We ran r²SCAN+SOC on CaIn2 intermetallic (space group P6_3/mmc) (r2SCAN-optimized geometry) and found that its ballistic conductance per unit area across the (0001) plane is 0.0650 ×10¹⁵ S/m², its ballistic conductance per unit area across the (10-10) plane is 0.111 ×10¹⁵ S/m², its ballistic conductance per unit area across the (11-20) plane is 0.112 ×10¹⁵ S/m² and its ballistic conductance per unit area across the (10-11) plane is 0.104 ×10¹⁵ S/m².
When the zirconium nickel phosphide Zr4NiP (space group P4/mcc) (r2SCAN-optimized geometry) is calculated with r²SCAN+SOC, the ballistic conductance per unit area across the (001) plane is 0.433 ×10¹⁵ S/m², the ballistic conductance per unit area across the (100) plane is 0.367 ×10¹⁵ S/m², the ballistic conductance per unit area across the (110) plane is 0.373 ×10¹⁵ S/m², the ballistic conductance per unit area across the (101) plane is 0.430 ×10¹⁵ S/m² and the ballistic conductance per unit area across the (111) plane is 0.421 ×10¹⁵ S/m².
We ran LAK on β-lithium aluminide (remark: not checked against measurements) and found that its ballistic conductance per unit area across the (001) plane is 0.139 ×10¹⁵ S/m², its ballistic conductance per unit area across the (110) plane is 0.140 ×10¹⁵ S/m², its ballistic conductance per unit area across the (111) plane is 0.138 ×10¹⁵ S/m² and its orientation-averaged ballistic conductance per unit area is 0.140 ×10¹⁵ S/m².
We ran LAK on K3Au5Tl intermetallic (space group Imma) (r2SCAN cell and atomic positions, with b > c > a) and found that its ballistic conductance per unit area across the (001) plane is 0.171 ×10¹⁵ S/m², its ballistic conductance per unit area across the (100) plane is 0.245 ×10¹⁵ S/m², its ballistic conductance per unit area across the (010) plane is 0.163 ×10¹⁵ S/m², its ballistic conductance per unit area across the (110) plane is 0.244 ×10¹⁵ S/m², its ballistic conductance per unit area across the (101) plane is 0.224 ×10¹⁵ S/m² and its ballistic conductance per unit area across the (011) plane is 0.168 ×10¹⁵ S/m².
We ran TASK on the platinum silver silicide Pt5AgSi (space group P4/mmm) (remark: not checked against measurements) and found that its ballistic conductance per unit area across the (001) plane is 0.878 ×10¹⁵ S/m², its ballistic conductance per unit area across the (100) plane is 0.860 ×10¹⁵ S/m², its ballistic conductance per unit area across the (110) plane is 0.850 ×10¹⁵ S/m², its ballistic conductance per unit area across the (101) plane is 0.903 ×10¹⁵ S/m², its ballistic conductance per unit area across the (111) plane is 0.857 ×10¹⁵ S/m² and its orientation-averaged ballistic conductance per unit area is 0.887 ×10¹⁵ S/m².
When hcp Ca (space group P63/mmc) (r2SCAN structure) is calculated with r²SCAN, the ballistic conductance per unit area across the (0001) plane is 0.488 ×10¹⁵ S/m², the ballistic conductance per unit area across the (10-10) plane is 0.424 ×10¹⁵ S/m², the ballistic conductance per unit area across the (11-20) plane is 0.429 ×10¹⁵ S/m² and the ballistic conductance per unit area across the (10-11) plane is 0.455 ×10¹⁵ S/m².
We ran PBEsol on tungsten diphosphide (space group Cmc2_1) (r2SCAN cell and atomic positions, with b > c > a) and found that its ballistic conductance per unit area across the (001) plane is 0.221 ×10¹⁵ S/m², its ballistic conductance per unit area across the (100) plane is 0.205 ×10¹⁵ S/m², its ballistic conductance per unit area across the (010) plane is 0.115 ×10¹⁵ S/m², its ballistic conductance per unit area across the (110) plane is 0.200 ×10¹⁵ S/m², its ballistic conductance per unit area across the (101) plane is 0.201 ×10¹⁵ S/m² and its ballistic conductance per unit area across the (011) plane is 0.216 ×10¹⁵ S/m².
We ran r²SCAN on chalcopyrite TlCuSe2 (r2SCAN-optimized geometry) (remark: its Fermi surface is small, so slight doping could change this greatly; it has a gap, or nearly one, in some functional, so may be no metal) and found that its ballistic conductance per unit area across the (001) plane is 0.00349 ×10¹⁵ S/m², its ballistic conductance per unit area across the (100) plane is 0.00440 ×10¹⁵ S/m², its ballistic conductance per unit area across the (110) plane is 0.00466 ×10¹⁵ S/m², its ballistic conductance per unit area across the (101) plane is 0.00442 ×10¹⁵ S/m² and its ballistic conductance per unit area across the (111) plane is 0.00464 ×10¹⁵ S/m².